Computed values

Cu2 O3 Sr1 in Pmmn, Y-for-Sr substitution, 1 out of 8 / PET-OMAD-S (machine-learned potential) / substitution energy: -2.0 eV
C15 HfNi2 in Fd-3m, Ir substituting for Ni, 1 in 16 / RPBE (remark: doubtful: it includes the strain energy of another functional's geometry) / substitution energy: -0.8 eV
Hf1 O4 Sn1 in Cmmm / DFT-LDA / volume: 12 Å³/atom
Al2 Co1 Ni2 Ti1 (11$\bar{2}$0) in P3m1, 8.2 Å slab / EAM (force field) / surface energy: 1.3 J/m2
InBi, (100) film, about 12 Å thick / DFT-LDA (remark: doubtful) / density of states within about 0.2 eV of the Fermi level: 0.449 states/eV per atom
Ga3 In1 N6 Y2 in P31m / DFT (PBEsol) / mean electron effective mass: 0.16 m_e
zirconium(III) nitride in I4/mmm, neutral N-site vacancy, biaxially strained by -0.75% in the (001) plane, supercell of 32 atoms, zirconium-rich / DFT-LDA (remark: doubtful: it includes the strain energy of another functional's geometry) / formation energy: -0.4 eV
Al3AsSb2 in Imm2 / PET-OMat-S (machine-learned potential) / volume: 28 Å³/atom
Ga2Al3AsSb4 in Imm2, (100) surface, 6.5 Å film / DFT (PBE) / surface energy: 0.5 J/m2
silver aluminum ditelluride in R$\bar{3}$m, Sb-for-Te substitution, 1 out of 14 / r2SCAN meta-GGA (remark: doubtful: it includes the strain energy of another functional's geometry) / substitution energy: 1.1 eV
ordered SnS$_{1.8}$Se$_{0.2}$ in Cm, freestanding sheet, N = 2 layers / DFT-LDA (remark: doubtful) / electron affinity: 5.5 eV
ordered In$_{0.75}$Al$_{0.25}$P in Amm2 / DFT-LDA / volume: 24 Å³/atom
Sc4InN5 in Immm, (010) surface, 6.8 Å film / HSE06 hybrid DFT / calculated band gap: 1.8 eV
In4Te2SeS in Pm, sheet, 1 layer / PBE+D3(BJ) / cleavage energy: 0.3 J/m2
Mn1 O6 Se2 in P2$_{1}$/c, Sb-for-Se substitution, Sb doping level: 12.5% / WC / net spin moment of the cell: 11 μB / largest spin moment on one atom: 2.674 μB
Au1 Li3 in Fm$\bar{3}$m / WC / density of states within about 0.4 eV of the Fermi level: 0.331 states/eV per atom